DFT results

According to hybrid DFT (HSE06), Mg on Hf's site next to W on Hf's site in HfZrO4 (Pc) (polar orthorhombic phase, Hf and Zr in alternate (001) planes, charge +1, spin 1/2, about C1 symmetry, nucleus: W with 7 O at 1.77 to 2.27 Å, part of the defect, 3.77 Å from the atom with the most spin) (remark: transition-metal guests' couplings missed their lab check; the PAW potential made test molecules' isotropic parts too large; the isotropic part lacks core polarization; in a test radical the isotropic part was over 25% off the all-electron value) has a principal ¹⁸³W hyperfine value (smallest in size) of -0.52 MHz, a principal ¹⁸³W hyperfine value (middle in size) of -0.59 MHz and a principal ¹⁸³W hyperfine value (largest in size) of -0.89 MHz.